Calculated properties

orthorhombic ScAlB4 (scandium aluminum boride) [#47] by PET-OMAD-S (machine-learned potential) -> volume 9 Å^3/atom
TaNi4Al5 [P4/mmm] by SevenNet-0 (machine-learned potential) -> G_VRH 32.98 GPa, Young's modulus E in the Hill approximation 93.24 GPa, C11 198.9 GPa, C12 175.9 GPa, C13 167.3 GPa, C33 199.8 GPa
TaNb6Au [Pm-3] by GGA-PBEsol -> volume 18 Å^3/atom
KRb2P [Fm-3m] by PBEsol+D3 -> volume 32 Å^3/atom
orthorhombic CaAgAsO4 [#63] by r²SCAN -> cell parameter a 5.834 Å, b 9.413 Å, cell length c 7.067 Å, crystallographic density D_x 4.909 g/cm³, average nearest-neighbor distance 1.864 Å
orthorhombic NH4I [#44], constrained to the NH4At lattice by GGA-PBEsol (remark: without LO-TO splitting) -> highest Γ-point phonon frequency 3281 1/cm
Ba2Bi2O2S3 [C2/m] by GGA-PBEsol -> G_VRH 25.23 GPa, Young's modulus E in the Hill approximation 64.04 GPa, Hill-averaged Poisson ratio 0.269, v_L (polycrystal) 3.557 km s⁻¹, polycrystalline shear wave velocity 1.999 km s⁻¹
Mg2In2O5 [R3m], +3% uniaxial strain along [0001], other dimensions held by PET-MAD-S 1.6 (machine-learned potential) -> strain energy per atom 7.425 meV atom⁻¹, σ_uniaxial (tensile > 0) 6.024 GPa
Cd3AlB8 [P6/mmm] by PET-OMAD-S (machine-learned potential) -> volume 10 Å^3/atom
monoclinic In3TeS2 [#12] by PET-OMAD-S+D3(BJ) (machine-learned potential) -> volume 28 Å^3/atom
tetragonal Ag2InBS4 [#82], (001) biaxial strain, ε = +1% by GW (G0W0@HSE06) -> theoretical minimum direct band gap 2.660 eV
cubic Ba-Sr-In compound BaSrIn [#216] by rSCAN -> volume 48 Å^3/atom
RhPtNiAl3 [P3m1], -3% biaxial strain in the (0001) plane by BEEF-vdW -> volume 13 Å^3/atom
TiCu2Al [Fm-3m] by PET-OMat-S (machine-learned potential) (remark: without LO-TO splitting) -> highest Γ-point phonon frequency 282 1/cm
tetragonal ZrV2CuN (zirconium vanadium copper nitride) [#123] by r²SCAN (remark: without LO-TO splitting) -> highest Γ-point phonon frequency 735 1/cm
orthorhombic ordered Cd0.2Hg0.2Zn0.6Te [#44] by AM05 (remark: doubtful: it includes the strain energy of another functional's geometry) -> ΔH_f -0.4 eV/atom
monoclinic Sn2S5 (tin sulfide) [#12] by GGA-PBEsol -> ΔH_f -0.1 eV/atom
rhombohedral ordered Mg0.5Zn0.5O [#160], (0001) biaxial strain, ε = -1% by PET-MAD-S 1.6 (machine-learned potential) -> volume 12 Å^3/atom
Cs3SO4Cl [P-43m] by HSE (remark: without LO-TO splitting) -> highest Γ-point phonon frequency 1084 1/cm
orthorhombic Nb-Ru-Al compound Nb3Ru4Al [#65] by GGA-PBEsol -> ΔH_f -0.4 eV/atom
rhombohedral ZnAlPTe [#160] by LDA -> ΔH_f -0.4 eV/atom
tetragonal Mg-La-Mn-Al compound MgLaMn2Al [#119] by HSEsol (remark: doubtful: it relaxed to a cell whose proportions differ from the given one's by over 8%; without LO-TO splitting) -> highest Γ-point phonon frequency 260 1/cm
Al2B3As3Sb2 [Imm2], at 16 GPa by GGA-PBEsol (remark: without LO-TO splitting) -> highest Γ-point phonon frequency 688 1/cm
orthorhombic ReNbB2 (rhenium niobium boride) [#38] by GGA-PBEsol -> density of states N(E) averaged over approximately E_F ± 0.2 eV 0.437 states/eV per atom, average Fermi velocity 5.792 10⁵ m/s, G_VRH 176.9 GPa, Young's modulus E in the Hill approximation 449.2 GPa, Hill-averaged Poisson ratio 0.270, v_L (polycrystal) 6.852 km s⁻¹